First-principles data

Task: estimate the rev-vdW-DF2//r2SCAN+rVV10 result for the etch step (*Ge)(*GeH)2GeI + I(g) → (*GeH)2GeI2 + *Ge• (I• breaking the Ge-Ge back bond) on Ge(110), with one H on each top Ge atom (1.36 nm² cell) (remark: r2SCAN+rVV10 missed its lab check on barriers; semilocal DFT tends to lower or remove radicals' barriers; without the halogen atom's spin-orbit coupling).
Answer: relative energy of the transition state, with the separated reactants as zero -0.41 eV

Task: estimate the r2SCAN result for a Zn atom (bonded to 4 O; 3.85 Å from the defect) at an O vacancy holding two H (charge +2; as one H on metal and a hydroxyl; the missing O was bonded to 2 Ga and 1 Zn; nearest metals Ga at 1.8 Å, Ga at 1.9 Å, Zn at 2.6 Å, Zn at 3.2 Å and Ga at 3.4 Å) in amorphous In-Ga-Zn oxide (In:Ga:Zn = 1:3:6) (remark: not checked against measurements; a learned potential made the glass; without the cell's charged background, about 0.2 eV higher per unit of positive charge; with the core hole its sign may differ).
Answer: Zn 1s binding energy shift without final-state effects, relative to the Zn average in the defect-free film 0.09 eV and defect-induced initial-state shift in the Zn 1s binding energy of the same atom 0.02 eV

Task: estimate the HSE06 ΔSCF on r2SCAN geometries result for Be on Ga's site next to interstitial H in beta-Ga2O3 in C2/m (charge 0, on the Ga site with 4 O at 1.84 to 1.87 Å, atom: O with 1 Be at 1.69 Å and 3 Ga at 2.04 to 2.08 Å, 1.7 Å from the defect) (remark: such values missed their lab check).
Answer: O 1s binding energy shift with respect to the corresponding site in the pristine bulk -0.52 eV and ΔE$_B$(O 1s) relative to the perfect-crystal O site average -0.42 eV

Task: estimate the transition-state theory on rev-vdW-DF2//r2SCAN+rVV10 result for the reaction O-H* + SiH3Cl → O-SiH3* + HCl (first ligand exchange) on OH-terminated amorphous SiO$_2$ (4.1 OH nm⁻²) (1.45 nm² cell) (remark: r2SCAN+rVV10 missed its lab check on barriers; one patch of a glass that a learned potential made).
Answer: base-10 logarithm of the forward reaction rate (s⁻¹ per vacant site) for the gaseous reactant at 1 Torr and 100 °C -6.1, base-10 logarithm of the forward reaction rate (s⁻¹ per vacant site) for the gaseous reactant at 1 Torr and 200 °C -4.7, base-10 logarithm of the forward reaction rate (s⁻¹ per vacant site) for the gaseous reactant at 1 Torr and 300 °C -3.7, base-10 logarithm of the forward reaction rate (s⁻¹ per vacant site) for the gaseous reactant at 1 Torr and 400 °C -2.9, lg(k/s⁻¹) for passage over the barrier from the adsorbed state at 100 °C -2.4 and lg(k/s⁻¹) for passage over the barrier from the adsorbed state at 200 °C 0.4

Q: What does r2SCAN give for an O atom (bonded to 1 In, 2 Ga and 1 Zn at 1.86 to 2.33 Å) in a-In–Ga–Zn–O with cation ratio In:Ga:Zn = 2:3:1 (defect-free, quenched sample 7) (remark: such values missed their lab check; a learned potential made the glass)?
A: The C_Q (e²qQ/h) of ¹⁷O is -3.02 MHz and the EFG asymmetry parameter η is 0.66.

Q: What does r2SCAN+rVV10 give for initially bare α-MoO3(010), after replacing 1.5 O per nm² by S (1.29 nm² cell) (remark: the slab may be too thin)?
A: The mean net atomic charge (Bader) before modification, surface Mo that gains 1 added S neighbors is 2.80 e, the mean net atomic charge (Bader) after modification, surface Mo with 1 added S neighbours is 2.46 e, the average initial length of the Mo–O back bonds left unbroken by the modification, for surface Mo atoms that bond to 1 added S is 1.952 Å and the avg. Mo-O back bond length, modified surface, intact bonds, surface Mo with 1 added S is 1.951 Å.

Task: estimate the harmonic transition-state theory on optB88-vdW//rev-vdW-DF2 result for decomposition of SiH$_3$N(CH$_3$)$_2$* to N(CH$_3$)$_2$* + SiH$_3$* on C54-structured TiSi$_2$(111) with Si termination and a precoverage of 10.3 Cl/nm² (1.36 nm² cell) (remark: the same calculation in rev-vdW-DF2 missed its lab check on clean surfaces' barriers; the surface itself rearranges; the layer rearranges into a lower form than its reference; it may split as it lands; the layer has a lower arrangement that the search missed; the barrier may be too high, as the path starts above the reactants' lowest state; counts from the reactant's rearranged layer; the top may be too high, as its layer is in a higher form than the reactant's; may include a further rebuilding of the surface; DFT didn't follow the whole path; may be too fast, as any rise to the separated fragments isn't counted).
Answer: log10 k$_f$(200 °C) in s⁻¹ -18.5, log10 k$_f$(300 °C) in s⁻¹ -13.5 and log10 k$_f$(400 °C) in s⁻¹ -9.9

Q: What does optB88-vdW//rev-vdW-DF2 give for Si$_2$H$_6$* → SiH$_3$SiH$_2$* + H* on O-precovered, Si-terminated Mo$_3$Si(110) (17.0 O/nm²) (1.35 nm² cell) (remark: the same calculation in rev-vdW-DF2 missed its lab check on clean surfaces' barriers; the layer has a lower arrangement that the search missed; the barrier may be too high, as the path starts above the reactants' lowest state; the surface itself rearranges; counts from the reactant's rearranged layer; the top may be too high, as its layer is in a higher form than the reactant's; the search may have missed a lower arrangement of the layer; may include a further rebuilding of the surface)?
A: The saddle-point energy with respect to the gaseous reactant is 3.68 eV.